Relaxed structures from a DFT study of Sb at the Σ3 (111)[1-10] symmetric tilt grain boundary in fcc Cu

They can include metastable forms and reference structures, such as a clean host or a free molecule. Learned potentials proposed many of the starting structures, and made any amorphous part.

A periodic cell (143 Cu and 1 Sb atoms), relaxed in r2SCAN with the first 12 atoms held:
144
Lattice="7.5851 -4.3793 0 7.5851 4.3793 0 0 0 24.7719" pbc="T T T"
Cu 5.057 -2.19 0
Cu 7.585 -2.19 0
Cu 10.113 -2.19 0
Cu 1.264 0 0
Cu 3.793 0 0
Cu 6.321 0 0
Cu 8.849 0 0
Cu 11.378 0 0
Cu 13.906 0 0
Cu 5.057 2.19 0
Cu 7.585 2.19 0
Cu 10.113 2.19 0
Cu 6.313 -2.915 2.059
Cu 8.843 -2.916 2.058
Cu 2.522 -0.726 2.058
Cu 5.05 -0.725 2.06
Cu 7.579 -0.727 2.061
Cu 10.109 -0.727 2.061
Cu 12.636 -0.726 2.061
Cu 3.789 1.464 2.06
Cu 6.316 1.463 2.061
Cu 8.843 1.461 2.06
Cu 11.37 1.463 2.06
Cu 7.579 3.653 2.058
Cu 7.572 -3.642 4.109
Cu 3.779 -1.452 4.114
Cu 6.307 -1.452 4.116
Cu 8.838 -1.454 4.114
Cu 11.369 -1.453 4.117
Cu 2.518 0.737 4.109
Cu 5.047 0.739 4.118
Cu 7.575 0.734 4.117
Cu 10.101 0.734 4.118
Cu 12.628 0.738 4.116
Cu 6.31 2.927 4.114
Cu 8.837 2.925 4.109
Cu 5.033 -2.176 6.174
Cu 7.565 -2.18 6.167
Cu 10.099 -2.181 6.167
Cu 1.246 0.011 6.157
Cu 3.775 0.013 6.167
Cu 6.304 0.01 6.178
Cu 8.833 0.003 6.175
Cu 11.361 0.01 6.178
Cu 13.888 0.012 6.167
Cu 5.046 2.203 6.175
Cu 7.57 2.198 6.167
Cu 10.094 2.198 6.167
Cu 6.284 -2.898 8.219
Cu 8.827 -2.905 8.213
Cu 2.507 -0.717 8.212
Cu 5.03 -0.711 8.235
Cu 7.559 -0.725 8.236
Cu 10.095 -0.726 8.236
Cu 12.625 -0.71 8.236
Cu 3.786 1.482 8.22
Cu 6.308 1.474 8.236
Cu 8.827 1.455 8.22
Cu 11.348 1.473 8.235
Cu 7.561 3.662 8.213
Cu 7.516 -3.61 10.232
Cu 2.543 0.77 10.232
Cu 8.822 2.887 10.232
Cu 3.769 -1.446 10.294
Cu 6.279 -1.437 10.297
Cu 8.822 -1.439 10.295
Cu 11.365 -1.437 10.298
Cu 7.559 0.729 10.298
Cu 10.088 0.729 10.297
Cu 5.045 0.753 10.297
Cu 12.601 0.755 10.297
Cu 6.29 2.933 10.295
Cu 5.021 -2.169 12.386
Cu 7.508 -2.109 12.386
Cu 10.128 -2.109 12.387
Sb 1.234 0.018 12.386
Cu 3.839 0.024 12.387
Cu 6.29 0.017 12.386
Cu 8.819 0.012 12.386
Cu 11.348 0.019 12.386
Cu 13.798 0.026 12.386
Cu 7.522 2.137 12.386
Cu 10.116 2.138 12.386
Cu 5.031 2.21 12.386
Cu 7.518 -3.61 14.541
Cu 3.771 -1.447 14.477
Cu 6.28 -1.437 14.476
Cu 8.822 -1.441 14.478
Cu 11.366 -1.437 14.475
Cu 7.559 0.729 14.475
Cu 10.087 0.728 14.475
Cu 2.545 0.768 14.54
Cu 5.045 0.753 14.475
Cu 12.601 0.754 14.476
Cu 6.292 2.934 14.478
Cu 8.824 2.886 14.54
Cu 5.03 -0.71 16.537
Cu 7.559 -0.726 16.537
Cu 10.095 -0.726 16.537
Cu 12.625 -0.71 16.537
Cu 6.308 1.474 16.537
Cu 11.347 1.473 16.537
Cu 6.285 -2.899 16.553
Cu 8.829 -2.906 16.56
Cu 2.509 -0.719 16.559
Cu 3.787 1.482 16.552
Cu 8.827 1.454 16.552
Cu 7.564 3.66 16.56
Cu 5.033 -2.176 18.597
Cu 7.567 -2.181 18.606
Cu 10.099 -2.18 18.605
Cu 1.248 0.009 18.615
Cu 3.776 0.013 18.605
Cu 6.303 0.011 18.594
Cu 8.831 0.003 18.598
Cu 11.36 0.01 18.595
Cu 13.889 0.011 18.606
Cu 5.045 2.204 18.598
Cu 7.57 2.197 18.605
Cu 10.094 2.198 18.605
Cu 7.572 -3.642 20.663
Cu 3.779 -1.452 20.658
Cu 6.306 -1.452 20.655
Cu 8.838 -1.453 20.659
Cu 11.367 -1.452 20.655
Cu 2.517 0.738 20.663
Cu 5.046 0.74 20.655
Cu 7.573 0.735 20.655
Cu 10.1 0.734 20.655
Cu 12.628 0.738 20.655
Cu 6.309 2.926 20.659
Cu 8.836 2.925 20.663
Cu 6.313 -2.915 22.712
Cu 8.843 -2.915 22.714
Cu 2.522 -0.726 22.714
Cu 5.049 -0.724 22.711
Cu 7.579 -0.726 22.712
Cu 10.107 -0.727 22.712
Cu 12.635 -0.726 22.712
Cu 3.787 1.465 22.713
Cu 6.315 1.463 22.712
Cu 8.842 1.462 22.712
Cu 11.369 1.463 22.711
Cu 7.578 3.653 22.714

A periodic cell (143 Cu and 1 Sb atoms), relaxed in r2SCAN with the first 12 atoms held:
144
Lattice="7.5851 -4.3793 0 7.5851 4.3793 0 0 0 24.7719" pbc="T T T"
Cu 5.057 -2.19 0
Cu 7.585 -2.19 0
Cu 10.113 -2.19 0
Cu 1.264 0 0
Cu 3.793 0 0
Cu 6.321 0 0
Cu 8.849 0 0
Cu 11.378 0 0
Cu 13.906 0 0
Cu 5.057 2.19 0
Cu 7.585 2.19 0
Cu 10.113 2.19 0
Cu 6.313 -2.915 2.061
Cu 8.842 -2.916 2.056
Cu 2.523 -0.728 2.056
Cu 5.05 -0.726 2.059
Cu 7.577 -0.726 2.061
Cu 10.108 -0.728 2.059
Cu 12.639 -0.727 2.063
Cu 3.788 1.464 2.056
Cu 6.318 1.465 2.063
Cu 8.845 1.461 2.062
Cu 11.371 1.46 2.063
Cu 7.581 3.653 2.059
Cu 7.571 -3.64 4.111
Cu 3.778 -1.454 4.112
Cu 8.834 -1.453 4.111
Cu 11.368 -1.453 4.112
Cu 6.302 -1.449 4.118
Cu 2.515 0.738 4.102
Cu 5.045 0.74 4.112
Cu 7.573 0.737 4.121
Cu 10.102 0.729 4.119
Cu 12.63 0.737 4.121
Cu 6.316 2.93 4.119
Cu 8.839 2.925 4.112
Cu 5.03 -2.179 6.18
Cu 7.551 -2.17 6.164
Cu 10.094 -2.177 6.157
Cu 1.244 0.01 6.157
Cu 3.774 0.011 6.156
Cu 6.298 0.017 6.18
Cu 8.826 0.003 6.181
Cu 11.363 0.003 6.181
Cu 13.891 0.018 6.181
Cu 5.054 2.209 6.164
Cu 7.576 2.201 6.181
Cu 10.095 2.182 6.164
Cu 6.286 -2.898 8.246
Cu 8.785 -2.882 8.176
Cu 2.506 -0.765 8.175
Cu 5.039 -0.72 8.236
Cu 7.549 -0.711 8.246
Cu 10.091 -0.711 8.237
Cu 12.633 -0.71 8.246
Cu 3.812 1.497 8.175
Cu 6.313 1.479 8.245
Cu 8.828 1.458 8.246
Cu 11.357 1.457 8.245
Cu 7.557 3.66 8.237
Cu 7.482 -3.632 10.327
Cu 3.805 -1.512 10.327
Cu 6.294 -1.444 10.328
Cu 8.783 -1.379 10.327
Cu 11.391 -1.379 10.328
Sb 2.503 0.745 10.33
Cu 5.108 0.745 10.327
Cu 7.559 0.744 10.328
Cu 10.088 0.744 10.328
Cu 12.617 0.746 10.328
Cu 6.296 2.935 10.328
Cu 8.786 2.867 10.328
Cu 5.04 -2.18 12.415
Cu 7.55 -2.169 12.425
Cu 6.304 0.01 12.415
Cu 8.818 0.03 12.416
Cu 11.35 0.03 12.415
Cu 13.865 0.012 12.416
Cu 5.036 2.21 12.424
Cu 7.545 2.198 12.415
Cu 10.085 2.198 12.424
Cu 10.086 -2.125 12.481
Cu 1.194 -0.008 12.481
Cu 3.807 -0.008 12.482
Cu 7.554 -3.629 14.495
Cu 3.767 -1.457 14.494
Cu 6.29 -1.442 14.489
Cu 8.816 -1.443 14.495
Cu 11.365 -1.442 14.494
Cu 2.505 0.743 14.502
Cu 7.561 0.744 14.487
Cu 10.089 0.734 14.489
Cu 12.618 0.744 14.487
Cu 5.042 0.75 14.494
Cu 6.305 2.938 14.489
Cu 8.828 2.922 14.494
Cu 6.301 -2.907 16.546
Cu 5.035 -0.718 16.547
Cu 7.565 -0.719 16.546
Cu 10.096 -0.724 16.547
Cu 12.627 -0.719 16.545
Cu 6.305 1.473 16.545
Cu 8.832 1.467 16.545
Cu 11.358 1.467 16.545
Cu 7.571 3.661 16.547
Cu 8.832 -2.91 16.55
Cu 2.511 -0.722 16.55
Cu 3.777 1.471 16.55
Cu 5.041 -2.182 18.601
Cu 7.571 -2.182 18.604
Cu 10.099 -2.182 18.605
Cu 1.25 0.008 18.605
Cu 3.777 0.009 18.606
Cu 6.306 0.01 18.601
Cu 8.835 0.008 18.601
Cu 11.362 0.008 18.6
Cu 13.892 0.008 18.601
Cu 5.042 2.2 18.604
Cu 7.57 2.199 18.6
Cu 10.097 2.197 18.604
Cu 7.573 -3.643 20.659
Cu 3.78 -1.454 20.659
Cu 6.308 -1.453 20.658
Cu 8.838 -1.452 20.659
Cu 11.366 -1.452 20.658
Cu 2.516 0.737 20.661
Cu 5.045 0.737 20.659
Cu 7.574 0.738 20.656
Cu 10.102 0.737 20.658
Cu 12.629 0.735 20.656
Cu 6.309 2.926 20.658
Cu 8.836 2.926 20.658
Cu 6.314 -2.917 22.712
Cu 8.842 -2.915 22.712
Cu 2.522 -0.727 22.713
Cu 5.05 -0.726 22.713
Cu 7.579 -0.725 22.712
Cu 10.108 -0.726 22.713
Cu 12.636 -0.727 22.712
Cu 3.787 1.464 22.713
Cu 6.315 1.464 22.712
Cu 8.844 1.463 22.712
Cu 11.371 1.462 22.712
Cu 7.579 3.652 22.713

A slab (143 Cu and 1 Sb atoms), relaxed in r2SCAN with the first 12 atoms held:
144
Lattice="7.5851 -4.3793 0 7.5851 4.3793 0 0 0 35.64" pbc="T T F"
Cu 5.057 -2.19 18.85
Cu 7.586 -2.19 18.85
Cu 10.114 -2.19 18.85
Cu 1.265 0 18.85
Cu 3.793 0 18.85
Cu 6.322 0 18.85
Cu 8.85 0 18.85
Cu 11.378 0 18.85
Cu 13.907 0 18.85
Cu 5.057 2.189 18.85
Cu 7.586 2.189 18.85
Cu 10.114 2.189 18.85
Sb 1.265 0.002 5.829
Cu 5.061 -2.189 6.5
Cu 7.57 -2.15 6.468
Cu 10.132 -2.151 6.468
Cu 3.835 -0.001 6.468
Cu 6.323 0.002 6.491
Cu 8.851 0.005 6.499
Cu 11.379 0.002 6.491
Cu 13.867 -0.002 6.468
Cu 5.055 2.19 6.499
Cu 7.563 2.159 6.468
Cu 10.138 2.158 6.468
Cu 7.605 -3.658 8.501
Cu 3.796 -1.459 8.534
Cu 6.33 -1.463 8.529
Cu 8.852 -1.457 8.533
Cu 11.373 -1.462 8.527
Cu 2.514 0.722 8.501
Cu 5.051 0.727 8.528
Cu 7.588 0.74 8.528
Cu 10.116 0.74 8.528
Cu 12.652 0.728 8.529
Cu 6.322 2.92 8.533
Cu 8.852 2.94 8.501
Cu 6.334 -2.925 10.573
Cu 8.854 -2.922 10.582
Cu 2.531 -0.729 10.583
Cu 5.066 -0.731 10.584
Cu 7.59 -0.725 10.584
Cu 10.118 -0.728 10.584
Cu 12.643 -0.733 10.584
Cu 3.789 1.455 10.575
Cu 6.323 1.459 10.584
Cu 8.854 1.469 10.575
Cu 11.386 1.456 10.584
Cu 7.591 3.65 10.582
Cu 5.059 -2.189 12.643
Cu 7.586 -2.187 12.648
Cu 10.113 -2.188 12.648
Cu 3.792 0.001 12.648
Cu 6.32 0.002 12.65
Cu 8.849 0.006 12.642
Cu 11.377 0.002 12.65
Cu 13.906 0.001 12.648
Cu 5.053 2.19 12.642
Cu 7.585 2.192 12.648
Cu 10.114 2.193 12.649
Cu 1.264 0.002 12.653
Cu 7.584 -3.647 14.716
Cu 3.794 -1.459 14.714
Cu 6.32 -1.457 14.714
Cu 8.849 -1.456 14.713
Cu 11.379 -1.459 14.713
Cu 2.53 0.732 14.717
Cu 5.058 0.733 14.714
Cu 7.586 0.731 14.713
Cu 10.112 0.729 14.714
Cu 12.64 0.732 14.714
Cu 6.319 2.92 14.713
Cu 8.849 2.919 14.717
Cu 6.318 -2.917 16.779
Cu 8.848 -2.917 16.778
Cu 2.527 -0.728 16.778
Cu 5.055 -0.727 16.779
Cu 7.583 -0.729 16.779
Cu 10.113 -0.729 16.779
Cu 12.641 -0.727 16.779
Cu 3.793 1.462 16.78
Cu 6.321 1.461 16.779
Cu 8.848 1.459 16.78
Cu 11.375 1.461 16.779
Cu 7.583 3.651 16.778
Cu 6.322 -2.92 20.92
Cu 8.851 -2.92 20.919
Cu 2.53 -0.731 20.919
Cu 5.058 -0.73 20.92
Cu 7.587 -0.731 20.92
Cu 10.115 -0.731 20.921
Cu 12.644 -0.731 20.92
Cu 3.795 1.46 20.921
Cu 6.323 1.459 20.921
Cu 8.851 1.458 20.921
Cu 11.379 1.459 20.921
Cu 7.587 3.648 20.919
Cu 7.587 -3.65 22.985
Cu 3.795 -1.46 22.986
Cu 6.324 -1.461 22.986
Cu 8.852 -1.461 22.986
Cu 11.38 -1.46 22.986
Cu 2.531 0.729 22.985
Cu 5.059 0.729 22.986
Cu 7.588 0.729 22.986
Cu 10.116 0.729 22.986
Cu 12.644 0.729 22.986
Cu 6.324 2.919 22.986
Cu 8.852 2.919 22.985
Cu 5.058 -2.19 25.051
Cu 7.587 -2.19 25.052
Cu 10.115 -2.19 25.051
Cu 1.266 0 25.051
Cu 3.794 0 25.052
Cu 6.323 0 25.052
Cu 8.851 -0.001 25.051
Cu 11.379 0 25.052
Cu 13.908 0 25.052
Cu 5.059 2.19 25.051
Cu 7.587 2.19 25.051
Cu 10.115 2.189 25.052
Cu 6.321 -2.918 27.111
Cu 8.849 -2.919 27.111
Cu 2.528 -0.729 27.111
Cu 5.057 -0.729 27.111
Cu 7.585 -0.729 27.111
Cu 10.113 -0.729 27.111
Cu 12.642 -0.728 27.111
Cu 3.793 1.461 27.111
Cu 6.321 1.461 27.111
Cu 8.849 1.461 27.111
Cu 11.378 1.461 27.111
Cu 7.585 3.651 27.111
Cu 7.587 -3.65 29.154
Cu 3.795 -1.46 29.154
Cu 6.323 -1.46 29.154
Cu 8.851 -1.46 29.153
Cu 11.38 -1.46 29.153
Cu 2.531 0.73 29.153
Cu 5.059 0.73 29.153
Cu 7.587 0.729 29.153
Cu 10.116 0.73 29.153
Cu 12.644 0.73 29.154
Cu 6.323 2.919 29.153
Cu 8.852 2.919 29.153

A slab (144 Cu and 1 Sb atoms), relaxed in r2SCAN with the first 12 atoms held:
145
Lattice="7.5851 -4.3793 0 7.5851 4.3793 0 0 0 35.64" pbc="T T F"
Cu 5.057 -2.19 18.85
Cu 7.586 -2.19 18.85
Cu 10.114 -2.19 18.85
Cu 1.265 0 18.85
Cu 3.793 0 18.85
Cu 6.322 0 18.85
Cu 8.85 0 18.85
Cu 11.378 0 18.85
Cu 13.907 0 18.85
Cu 5.057 2.189 18.85
Cu 7.586 2.189 18.85
Cu 10.114 2.189 18.85
Cu 5.053 -2.187 6.481
Cu 7.582 -2.187 6.481
Cu 10.11 -2.187 6.481
Cu 1.261 0.002 6.481
Cu 3.789 0.003 6.481
Cu 6.317 0.002 6.481
Cu 8.846 0.002 6.482
Cu 11.374 0.003 6.483
Cu 13.903 0.003 6.482
Cu 5.053 2.192 6.482
Cu 7.582 2.192 6.483
Cu 10.11 2.193 6.482
Cu 7.581 -3.646 8.523
Cu 3.788 -1.457 8.523
Cu 6.317 -1.457 8.523
Cu 8.845 -1.457 8.524
Cu 11.373 -1.457 8.524
Cu 2.524 0.733 8.523
Cu 5.052 0.733 8.523
Cu 7.58 0.733 8.524
Cu 10.109 0.733 8.524
Cu 12.638 0.733 8.523
Cu 6.316 2.923 8.524
Cu 8.845 2.923 8.524
Cu 6.32 -2.918 10.582
Cu 8.848 -2.918 10.584
Cu 2.527 -0.729 10.582
Cu 5.056 -0.729 10.582
Cu 7.584 -0.729 10.583
Cu 10.112 -0.729 10.583
Cu 12.641 -0.729 10.583
Cu 3.792 1.461 10.582
Cu 6.32 1.461 10.583
Cu 8.848 1.461 10.583
Cu 11.376 1.461 10.583
Cu 7.584 3.651 10.583
Cu 5.056 -2.188 12.648
Cu 7.584 -2.188 12.649
Cu 10.113 -2.188 12.648
Cu 1.263 0.001 12.648
Cu 3.792 0.001 12.647
Cu 6.32 0.001 12.648
Cu 8.848 0.001 12.648
Cu 11.376 0.001 12.648
Cu 13.905 0.001 12.648
Cu 5.055 2.191 12.648
Cu 7.584 2.191 12.648
Cu 10.112 2.191 12.648
Cu 7.583 -3.648 14.714
Cu 3.79 -1.458 14.714
Cu 6.318 -1.458 14.716
Cu 8.847 -1.458 14.714
Cu 11.376 -1.458 14.715
Cu 2.526 0.732 14.714
Cu 5.054 0.732 14.714
Cu 7.583 0.732 14.715
Cu 10.111 0.732 14.715
Cu 12.639 0.731 14.715
Cu 6.318 2.922 14.715
Cu 8.847 2.921 14.715
Cu 6.319 -2.918 16.779
Cu 8.847 -2.918 16.777
Cu 2.526 -0.728 16.779
Cu 5.054 -0.728 16.78
Cu 7.583 -0.728 16.779
Cu 10.111 -0.728 16.78
Cu 12.64 -0.728 16.781
Cu 3.789 1.461 16.779
Cu 6.318 1.461 16.779
Cu 8.847 1.461 16.781
Cu 11.375 1.461 16.779
Cu 7.583 3.651 16.78
Cu 6.323 -2.919 20.919
Cu 8.851 -2.92 20.925
Cu 2.528 -0.73 20.919
Cu 5.058 -0.73 20.921
Cu 7.586 -0.731 20.919
Cu 10.115 -0.732 20.919
Cu 12.644 -0.73 20.923
Cu 3.792 1.461 20.919
Cu 6.322 1.46 20.919
Cu 8.851 1.459 20.924
Cu 11.379 1.459 20.919
Cu 7.588 3.65 20.919
Cu 7.585 -3.65 22.988
Cu 3.79 -1.46 22.983
Cu 6.319 -1.459 22.988
Cu 8.85 -1.458 22.988
Cu 11.381 -1.459 22.99
Cu 2.531 0.729 22.988
Cu 5.056 0.733 22.983
Cu 7.584 0.726 22.984
Cu 10.117 0.727 22.984
Cu 12.645 0.734 22.984
Cu 6.326 2.918 22.984
Cu 8.851 2.917 22.99
Cu 7.584 -2.188 25.047
Cu 10.117 -2.189 25.046
Cu 1.266 -0.003 25.047
Cu 5.052 -2.188 25.055
Cu 3.798 -0.003 25.051
Cu 6.317 0.004 25.054
Cu 8.851 0.004 25.051
Cu 11.385 0.002 25.053
Cu 13.904 -0.003 25.052
Cu 5.065 2.192 25.054
Cu 7.587 2.184 25.054
Cu 10.116 2.182 25.053
Cu 6.32 -2.921 27.106
Cu 8.849 -2.918 27.105
Cu 2.529 -0.728 27.104
Cu 5.065 -0.734 27.129
Cu 7.586 -0.727 27.104
Cu 10.111 -0.727 27.105
Cu 12.631 -0.734 27.131
Cu 3.792 1.459 27.105
Cu 6.319 1.461 27.115
Cu 8.848 1.471 27.13
Cu 11.377 1.461 27.115
Cu 7.582 3.652 27.107
Cu 7.526 -3.683 29.163
Cu 3.813 -1.473 29.155
Cu 6.337 -1.468 29.193
Cu 11.36 -1.469 29.194
Cu 8.848 -1.387 29.158
Cu 2.588 0.694 29.159
Cu 5.079 0.72 29.155
Cu 12.62 0.719 29.156
Cu 7.583 0.756 29.155
Cu 10.115 0.755 29.156
Cu 6.3 2.907 29.156
Cu 8.85 2.939 29.192
Sb 8.857 -2.911 31.16

A slab (144 Cu and 1 Sb atoms), relaxed in r2SCAN with the first 12 atoms held:
145
Lattice="7.5851 -4.3793 0 7.5851 4.3793 0 0 0 35.64" pbc="T T F"
Cu 5.057 -2.19 18.85
Cu 7.586 -2.19 18.85
Cu 10.114 -2.19 18.85
Cu 1.265 0 18.85
Cu 3.793 0 18.85
Cu 6.322 0 18.85
Cu 8.85 0 18.85
Cu 11.378 0 18.85
Cu 13.907 0 18.85
Cu 5.057 2.189 18.85
Cu 7.586 2.189 18.85
Cu 10.114 2.189 18.85
Cu 5.053 -2.187 6.481
Cu 7.581 -2.188 6.482
Cu 10.109 -2.188 6.483
Cu 1.26 0.002 6.48
Cu 3.789 0.002 6.482
Cu 6.317 0.002 6.483
Cu 8.845 0.002 6.482
Cu 11.374 0.003 6.483
Cu 13.902 0.002 6.482
Cu 5.053 2.192 6.483
Cu 7.581 2.192 6.483
Cu 10.11 2.192 6.482
Cu 7.581 -3.647 8.523
Cu 3.788 -1.457 8.523
Cu 6.316 -1.457 8.523
Cu 8.844 -1.457 8.524
Cu 11.372 -1.457 8.524
Cu 2.523 0.732 8.523
Cu 5.051 0.733 8.524
Cu 7.58 0.733 8.524
Cu 10.109 0.733 8.524
Cu 12.637 0.733 8.523
Cu 6.316 2.922 8.524
Cu 8.845 2.923 8.523
Cu 6.32 -2.919 10.582
Cu 8.848 -2.918 10.583
Cu 2.527 -0.729 10.582
Cu 5.056 -0.729 10.583
Cu 7.583 -0.729 10.583
Cu 10.112 -0.729 10.584
Cu 12.64 -0.729 10.583
Cu 3.79 1.461 10.583
Cu 6.319 1.46 10.583
Cu 8.848 1.461 10.583
Cu 11.376 1.46 10.583
Cu 7.583 3.65 10.583
Cu 5.056 -2.189 12.647
Cu 7.584 -2.189 12.649
Cu 10.112 -2.188 12.649
Cu 1.263 0.001 12.646
Cu 3.791 0 12.648
Cu 6.319 0.001 12.65
Cu 8.848 0.001 12.647
Cu 11.376 0.001 12.65
Cu 13.905 0.001 12.649
Cu 5.055 2.19 12.647
Cu 7.583 2.191 12.649
Cu 10.112 2.191 12.648
Cu 7.583 -3.648 14.714
Cu 3.791 -1.459 14.715
Cu 6.318 -1.458 14.715
Cu 8.847 -1.457 14.715
Cu 11.375 -1.459 14.715
Cu 2.526 0.731 14.714
Cu 5.054 0.732 14.715
Cu 7.583 0.732 14.715
Cu 10.11 0.731 14.715
Cu 12.639 0.732 14.715
Cu 6.317 2.921 14.715
Cu 8.847 2.921 14.714
Cu 6.319 -2.918 16.78
Cu 8.847 -2.918 16.778
Cu 2.526 -0.728 16.778
Cu 5.054 -0.728 16.779
Cu 7.582 -0.728 16.78
Cu 10.111 -0.728 16.78
Cu 12.639 -0.728 16.78
Cu 3.789 1.461 16.78
Cu 6.319 1.461 16.78
Cu 8.847 1.462 16.78
Cu 11.375 1.461 16.779
Cu 7.582 3.651 16.778
Cu 6.321 -2.92 20.92
Cu 8.85 -2.921 20.919
Cu 2.529 -0.73 20.919
Cu 5.058 -0.731 20.92
Cu 7.587 -0.73 20.921
Cu 10.113 -0.73 20.921
Cu 12.643 -0.731 20.921
Cu 3.794 1.46 20.921
Cu 6.321 1.46 20.921
Cu 8.85 1.458 20.921
Cu 11.379 1.459 20.92
Cu 7.587 3.649 20.919
Cu 7.583 -3.648 22.983
Cu 3.791 -1.459 22.983
Cu 6.32 -1.458 22.987
Cu 8.85 -1.463 22.984
Cu 11.379 -1.458 22.988
Cu 2.531 0.731 22.983
Cu 5.059 0.728 22.988
Cu 7.584 0.728 22.988
Cu 10.116 0.728 22.988
Cu 12.64 0.729 22.987
Cu 6.324 2.92 22.984
Cu 8.85 2.916 22.983
Cu 5.051 -2.187 25.049
Cu 7.583 -2.188 25.048
Cu 10.117 -2.189 25.047
Cu 1.265 -0.001 25.032
Cu 3.797 0.001 25.048
Cu 8.851 -0.008 25.049
Cu 13.904 0 25.048
Cu 5.064 2.192 25.049
Cu 7.586 2.185 25.047
Cu 10.114 2.185 25.049
Cu 6.322 -0.001 25.071
Cu 11.379 -0.001 25.071
Cu 6.31 -2.914 27.096
Cu 8.849 -2.928 27.099
Cu 2.519 -0.725 27.099
Cu 5.039 -0.725 27.125
Cu 7.588 -0.746 27.126
Cu 10.107 -0.745 27.126
Cu 12.657 -0.725 27.126
Cu 3.799 1.466 27.099
Cu 6.331 1.472 27.126
Cu 8.847 1.451 27.1
Cu 11.364 1.472 27.125
Cu 7.592 3.653 27.099
Cu 7.513 -3.609 29.141
Cu 2.597 0.769 29.146
Cu 8.849 2.841 29.149
Cu 8.849 -1.487 29.199
Cu 3.77 -1.447 29.196
Cu 6.291 -1.445 29.155
Cu 11.406 -1.446 29.156
Cu 5.083 0.747 29.155
Cu 7.587 0.698 29.156
Cu 10.111 0.698 29.155
Cu 12.614 0.747 29.155
Cu 6.344 2.933 29.198
Sb 1.255 0.009 31.137
